bare monoclinic-phase HfO2 (-111) substrate, surface Hf atom (bonded to 6 O, and to N of the adsorbate; 1.2 Å below the adsorbate-free surface's top heavy atom) beside reacted SiH2(NHtBu)2 (split into C4H12NSi (on Hf and O) and C4H10N (on Hf)), adsorption density 0.76 nm⁻²; HSE06 ΔSCF on r2SCAN+rVV10 geometries (remark: its lab check passed, but had no case like this; other products may be lower; less sure for a transition metal in a compound); core-level Hf 4f7/2 binding-energy shift (relative to the substrate's own line) -0.45 eV